Task: estimate the LDA result for rutile TiO2 with 1 Al_Ti and 1 H_i per 8-f.u. cell (lowest-energy configuration found, (110) film epitaxially strained to RuO2, space group P1, axes of the ideal rutile cell with a ≤ b) (remark: not checked against measurements; the cell is polar, so this may be a frozen ferroelectric's response; undoped rutile TiO2 comes out much too soft; includes local shifts around the defects).
Answer: formal-charge ionic polarization 21.6 μC/cm²

Task: estimate the GGA-PBEsol result for perovskite-type SrTiO3 ((001) film at +1% biaxial strain, space group Ima2, pseudocubic axes a ≤ b) (remark: not checked against measurements; the cell is polar, so this may be a frozen ferroelectric's response; omits the quantum motion that keeps real SrTiO3 non-polar).
Answer: formal-charge ionic polarization 19.5 μC/cm²

Task: estimate the GGA-PBEsol result for perovskite SrTiO3 with 1 Ti replaced by Hf in a supercell of 4 formula units ((001)-oriented film fully strained on SrMoO3, P1 symmetry, pseudocubic axes a ≤ b) (remark: not checked against measurements; for one orientation of the dopants; the cell is polar, so this may be a frozen ferroelectric's response; omits the quantum motion that keeps real SrTiO3 non-polar; includes local shifts around the defects).
Answer: formal-charge ionic polarization 16.0 μC/cm²

Q: What does LDA give for a rutile cell of 8 TiO2 formula units with substitution of 1 Al for Ti and 1 Cl for O (lowest-energy configuration found, relaxed to zero stress, space group Cm, parent rutile axes with a ≤ b) (remark: not checked against measurements; the cell is polar, so this may be a frozen ferroelectric's response; undoped rutile TiO2 comes out much too soft; includes local shifts around the defects)?
A: The formal-charge ionic polarization is 20.2 μC/cm².

Task: estimate the r2SCAN+rVV10 result for rutile TiO2 with 1 Mg for Ti and 1 O vacancy in 8 formula units (lowest arrangement found, (110) film at -2% biaxial strain, space group Cm, the ideal rutile cell's axes a ≤ b) (remark: not checked against measurements; for one orientation of the dopants; the cell is polar, so this may be a frozen ferroelectric's response; undoped rutile TiO2 comes out much too soft; includes local shifts around the defects).
Answer: formal-charge ionic polarization 15.2 μC/cm²

Task: estimate the GGA-PBEsol result for Be-doped rutile TiO2 with 1 Be replacing Ti and 1 O vacancy per 12 formula units (most stable ordering identified (P1), optimized at zero stress, undistorted rutile axes labeled so that a ≤ b) (remark: not checked against measurements; the cell is polar, so this may be a frozen ferroelectric's response; undoped rutile TiO2 comes out much too soft; includes local shifts around the defects).
Answer: formal-charge ionic polarization 14.7 μC/cm²

Task: estimate the LDA result for Ga-doped rutile TiO2 with 2 Ga replacing Ti and 1 O vacancy per 8 formula units (lowest-energy configuration found, relaxed to zero stress, space group Cm, parent rutile axes with a ≤ b) (remark: not checked against measurements; functionals disagree on whether it's polar; the cell is polar, so this may be a frozen ferroelectric's response; undoped rutile TiO2 comes out much too soft; includes local shifts around the defects).
Answer: formal-charge ionic polarization 12.1 μC/cm²

Task: estimate the r2SCAN+rVV10 result for La/Al co-doped CaTiO3 perovskite (3 La replacing Ca and 3 Al replacing Ti per 8 f.u.) (one SQS supercell relaxed to zero stress, P1 symmetry, pseudocubic a ≤ b ≤ c) (remark: not checked against measurements; the perovskite cell's tilts and polarity may come from its cation order; the cell is polar, so this may be a frozen ferroelectric's response; includes local shifts around the defects).
Answer: formal-charge ionic polarization 4.9 μC/cm²

Q: What does LDA give for anatase-type TiO2 with Ti-site co-doping by 1 Ca and 2 Ta per 16 formula units (relaxed to zero stress, lowest-energy configuration sampled, SG P1, axes as in ideal anatase, a ≤ b) (remark: not checked against measurements; the cell is polar, so this may be a frozen ferroelectric's response; includes local shifts around the defects)?
A: The formal-charge ionic polarization is 1.6 μC/cm².

Q: What does GGA-PBEsol give for rutile TiO2 with 1 Hf for Ti in 8 formula units ((110) film clamped to the lattice of SnO2, space group P1, the ideal rutile cell's axes a ≤ b) (remark: not checked against measurements; functionals give different space groups; for one orientation of the dopants; the cell is polar, so this may be a frozen ferroelectric's response; undoped rutile TiO2 comes out much too soft; includes local shifts around the defects)?
A: The formal-charge ionic polarization is 24.3 μC/cm².

Task: estimate the r2SCAN+rVV10 result for perovskite SrTiO3 with 1 Mg for Ti and 2 La for Sr in 8 formula units (lowest arrangement found, stress-free, space group P1, pseudocubic axes a ≤ b ≤ c) (remark: not checked against measurements; functionals disagree on how polar it is; the cell is polar, so this may be a frozen ferroelectric's response; omits the quantum motion that keeps real SrTiO3 non-polar; includes local shifts around the defects).
Answer: formal-charge ionic polarization 8.0 μC/cm²

Task: estimate the GGA-PBEsol result for TiO2 (rutile phase, 8-f.u. supercell, 1 Ti replaced with Si) ((101) film coherently strained to SnO2, space group P1, axes of the ideal rutile cell) (remark: not checked against measurements; the cell is polar, so this may be a frozen ferroelectric's response; undoped rutile TiO2 comes out much too soft; includes local shifts around the defects).
Answer: formal-charge ionic polarization 4.3 μC/cm²

Task: estimate the LDA result for perovskite SrTiO3 with 4 Sr replaced by Ba in a supercell of 8 formula units (one quasi-random cell, (001) film clamped to the lattice of SrVO3, space group P42mc, pseudocubic axes a ≤ b) (remark: not checked against measurements; for one orientation of the dopants; the cell is polar, so this may be a frozen ferroelectric's response; omits the quantum motion that keeps real SrTiO3 non-polar; includes local shifts around the defects).
Answer: formal-charge ionic polarization 35.2 μC/cm²

Q: What does r2SCAN+rVV10 give for perovskite SrTiO3 with 4 Sr replaced by Ba in a supercell of 8 formula units (one quasi-random cell, (001) film at -1% biaxial strain, space group P42mc, pseudocubic axes a ≤ b) (remark: not checked against measurements; for one orientation of the dopants; the cell is polar, so this may be a frozen ferroelectric's response; omits the quantum motion that keeps real SrTiO3 non-polar; includes local shifts around the defects)?
A: The formal-charge ionic polarization is 19.4 μC/cm².

Task: estimate the r2SCAN+rVV10 result for TiO2 (rutile) ((110) film at +2% biaxial strain, space group Ima2, the ideal rutile cell's axes a ≤ b) (remark: not checked against measurements; functionals disagree on how polar it is; the cell is polar, so this may be a frozen ferroelectric's response; undoped rutile TiO2 comes out much too soft).
Answer: formal-charge ionic polarization 2.5 μC/cm²

Q: What does GGA-PBEsol give for TiO2 (rutile phase, 8-f.u. supercell, 1 Ti replaced with Zr) ((001) film, -2% biaxial strain, space group C2/m, ideal rutile axes with a ≤ b) (remark: not checked against measurements; functionals disagree on whether it's polar; undoped rutile TiO2 comes out much too soft; includes local shifts around the defects)?
A: The formal-charge ionic polarization is 0.0 μC/cm².

Task: estimate the LDA result for Zn-doped rutile TiO2 with 2 Zn replacing Ti and 2 O vacancies per 8 formula units (most stable ordering identified (P1), optimized at zero stress, undistorted rutile axes labeled so that a ≤ b) (remark: not checked against measurements; the rutile cell is probably only metastable; the cell is polar, so this may be a frozen ferroelectric's response; undoped rutile TiO2 comes out much too soft; includes local shifts around the defects).
Answer: formal-charge ionic polarization 19.6 μC/cm²

Task: estimate the r2SCAN+rVV10 result for rutile TiO2 with 1 Be_Ti and 2 H_i per 16-f.u. cell (most stable ordering identified (P1), optimized at zero stress, undistorted rutile axes labeled so that a ≤ b) (remark: not checked against measurements; the rutile cell is partly reconstructed; the rutile cell can't hold a distortion that may lower it; the cell is polar, so this may be a frozen ferroelectric's response; undoped rutile TiO2 comes out much too soft; includes local shifts around the defects).
Answer: formal-charge ionic polarization 14.8 μC/cm²

Task: estimate the r2SCAN+rVV10 result for anatase TiO2:Zn (1 Zn replacing Ti, 1 O vacancy, 8-formula-unit cell) (lowest-energy configuration found, zero stress, space group Cm, ideal anatase axes with a ≤ b) (remark: not checked against measurements; an anion lies between two sites, so this means little; the cell is polar, so this may be a frozen ferroelectric's response; includes local shifts around the defects).
Answer: formal-charge ionic polarization 7.8 μC/cm²

Q: What does LDA give for rutile TiO2 with 1 La for Ti and 1 Sb for Ti in 8 formula units (lowest arrangement found, stress-free, space group C2, the ideal rutile cell's axes a ≤ b) (remark: not checked against measurements; the rutile cell is partly reconstructed; functionals give different forms of the rutile cell; the cell is polar, so this may be a frozen ferroelectric's response; undoped rutile TiO2 comes out much too soft; includes local shifts around the defects)?
A: The formal-charge ionic polarization is 8.4 μC/cm².

Task: estimate the LDA result for Al-doped rutile TiO2 with 2 Al replacing Ti and 1 O vacancy per 16 formula units (lowest-energy configuration found, (101) film strained 50% of the way to the SnO2 lattice, space group P1, ideal rutile axes) (remark: not checked against measurements; the rutile cell can't hold a distortion that may lower it; for one orientation of the dopants; the cell is polar, so this may be a frozen ferroelectric's response; undoped rutile TiO2 comes out much too soft; includes local shifts around the defects).
Answer: formal-charge ionic polarization 8.8 μC/cm²

Task: estimate the LDA result for anatase-type TiO2 with Ti-site co-doping by 1 Dy and 1 Ta per 8 formula units (lowest-energy configuration found, zero stress, space group Cm, ideal anatase axes with a ≤ b) (remark: not checked against measurements; functionals disagree on whether it's polar; the cell is polar, so this may be a frozen ferroelectric's response; includes local shifts around the defects).
Answer: formal-charge ionic polarization 4.9 μC/cm²

Task: estimate the r2SCAN+rVV10 result for Al-doped rutile TiO2 with 2 Al replacing Ti and 1 O vacancy per 16 formula units (lowest-energy ordering sampled, (110) thin film, 50% of the misfit with MoO2 accommodated elastically, Cm structure, undistorted rutile axes labeled so that a ≤ b) (remark: not checked against measurements; the rutile cell can't hold a distortion that may lower it; for one orientation of the dopants; the cell is polar, so this may be a frozen ferroelectric's response; undoped rutile TiO2 comes out much too soft; includes local shifts around the defects).
Answer: formal-charge ionic polarization 8.5 μC/cm²

Q: What does GGA-PBEsol give for Al-doped rutile TiO2 with 2 Al replacing Ti and 1 O vacancy per 8 formula units (most stable candidate in the search, +2% biaxially strained (100) layer with P1 symmetry, rutile prototype axes) (remark: not checked against measurements; the cell is polar, so this may be a frozen ferroelectric's response; undoped rutile TiO2 comes out much too soft; includes local shifts around the defects)?
A: The formal-charge ionic polarization is 15.8 μC/cm².

Q: What does r2SCAN+rVV10 give for anatase TiO2:Ca (1 Ca replacing Ti, 1 O vacancy, 16-formula-unit cell) (lowest-energy configuration found, zero stress, space group Pm, axes of the ideal anatase cell with a ≤ b) (remark: not checked against measurements; functionals give different space groups; the cell is polar, so this may be a frozen ferroelectric's response; includes local shifts around the defects)?
A: The formal-charge ionic polarization is 1.9 μC/cm².

Q: What does r2SCAN+rVV10 give for an anatase-phase TiO2/HfO2 superlattice with (001) interfaces (3 and 1 cation planes in turn, stress-free, space group C2, the ideal anatase cell's axes a ≤ b) (remark: not checked against measurements; functionals disagree on whether it's polar; the cell is polar, so this may be a frozen ferroelectric's response; its symmetry isn't settled)?
A: The formal-charge ionic polarization is 3.1 μC/cm².

Task: estimate the GGA-PBEsol result for rutile TiO2 with 2 Y_Ti and 2 Li_i per 8-f.u. cell (lowest arrangement found, stress-free, space group Ima2, the ideal rutile cell's axes a ≤ b) (remark: not checked against measurements; functionals disagree on how polar it is; the cell is polar, so this may be a frozen ferroelectric's response; undoped rutile TiO2 comes out much too soft; includes local shifts around the defects).
Answer: formal-charge ionic polarization 21.1 μC/cm²

Q: What does r2SCAN+rVV10 give for perovskite SrTiO3 with 1 Ti replaced by Hf in a supercell of 4 formula units ((001)-oriented film under +1% biaxial strain, space group P1, pseudocubic setting with a ≤ b) (remark: not checked against measurements; for one orientation of the dopants; the cell is polar, so this may be a frozen ferroelectric's response; omits the quantum motion that keeps real SrTiO3 non-polar; includes local shifts around the defects)?
A: The formal-charge ionic polarization is 16.1 μC/cm².

Task: estimate the r2SCAN+rVV10 result for (Y, H) co-doped anatase TiO2 (1 Y_Ti + 1 H_i in 8 f.u.) (relaxed to zero stress, lowest-energy configuration sampled, SG P1, axes as in ideal anatase, a ≤ b) (remark: not checked against measurements; the cell is polar, so this may be a frozen ferroelectric's response; includes local shifts around the defects).
Answer: formal-charge ionic polarization 5.8 μC/cm²

Task: estimate the LDA result for a rutile (110) TiO2/HfO2 SL (alternating 1 and 3 cation layers, stress-free, space group Pm, axes of the ideal rutile cell with a ≤ b) (remark: not checked against measurements; the cell is polar, so this may be a frozen ferroelectric's response; undoped rutile TiO2 comes out much too soft).
Answer: formal-charge ionic polarization 9.4 μC/cm²

Q: What does LDA give for rutile TiO2 with 2 Dy for Ti and 1 O vacancy in 16 formula units (lowest arrangement found, stress-free, space group P1, the ideal rutile cell's axes a ≤ b) (remark: not checked against measurements; the rutile cell is partly reconstructed; the rutile cell can't hold a distortion that may lower it; the cell is polar, so this may be a frozen ferroelectric's response; undoped rutile TiO2 comes out much too soft; includes local shifts around the defects)?
A: The formal-charge ionic polarization is 10.1 μC/cm².

Q: What does GGA-PBEsol give for a coherent, periodic (111) multilayer of perovskite-phase SrTiO3 and LaScO3 (1 and 1 cation planes in turn, stress-free, space group Pc, pseudocubic axes a ≤ b ≤ c) (remark: not checked against measurements; the cell is polar, so this may be a frozen ferroelectric's response; omits the quantum motion that keeps real SrTiO3 non-polar)?
A: The formal-charge ionic polarization is 2.9 μC/cm².